First-principles data

Calculations on gaseous MoO2Me (name: methyldioxomolybdenum) with binary-encounter-Bethe (BEB) theory on Hartree-Fock orbitals with an ωB97M-V threshold (remark: not checked against measurements; Hartree-Fock's electronic state may differ from DFT's) yield an electron-impact total ionization cross section (TICS) at 10 eV of 0.0714 Å², an electron-impact total ionization cross section (TICS) at 12 eV of 0.225 Å², an electron-impact total ionization cross section (TICS) at 15 eV of 0.831 Å², an electron-impact total ionization cross section (TICS) at 20 eV of 2.79 Å², an electron-impact total ionization cross section (TICS) at 30 eV of 5.79 Å² and an electron-impact total ionization cross section (TICS) at 50 eV of 8.50 Å².

Calculations on gaseous IrHCl2 (name: dichlorohydridoiridium) with binary-encounter-Bethe (BEB) theory on Hartree-Fock orbitals with an ωB97M-V threshold (remark: not checked against measurements; Hartree-Fock's electronic state may differ from DFT's) yield an electron-impact total ionization cross section (TICS) at 10 eV of 0.0108 Å², an electron-impact total ionization cross section (TICS) at 12 eV of 0.176 Å², an electron-impact total ionization cross section (TICS) at 15 eV of 1.27 Å², an electron-impact total ionization cross section (TICS) at 20 eV of 3.97 Å², an electron-impact total ionization cross section (TICS) at 30 eV of 7.66 Å² and an electron-impact total ionization cross section (TICS) at 50 eV of 10.7 Å².

Calculations on gaseous TeS (name: tellurium monosulfide) with binary-encounter-Bethe (BEB) theory on Hartree-Fock orbitals with an ωB97M-V threshold (remark: not checked against measurements) yield an electron-impact total ionization cross section (TICS) at 10 eV of 0.396 Å², an electron-impact total ionization cross section (TICS) at 12 eV of 1.37 Å², an electron-impact total ionization cross section (TICS) at 15 eV of 3.14 Å², an electron-impact total ionization cross section (TICS) at 20 eV of 5.41 Å², an electron-impact total ionization cross section (TICS) at 30 eV of 7.87 Å² and an electron-impact total ionization cross section (TICS) at 50 eV of 9.15 Å².

With binary-encounter-Bethe (BEB) theory on Hartree-Fock orbitals with an ωB97M-V threshold, we obtain for gaseous ReO2(NH2) (name: amidodioxorhenium) (remark: not checked against measurements; Hartree-Fock's electronic state may differ from DFT's) an electron-impact total ionization cross section (TICS) at 10 eV of 0.107 Å², an electron-impact total ionization cross section (TICS) at 12 eV of 0.383 Å², an electron-impact total ionization cross section (TICS) at 15 eV of 1.01 Å², an electron-impact total ionization cross section (TICS) at 20 eV of 2.75 Å², an electron-impact total ionization cross section (TICS) at 30 eV of 5.63 Å² and an electron-impact total ionization cross section (TICS) at 50 eV of 8.25 Å².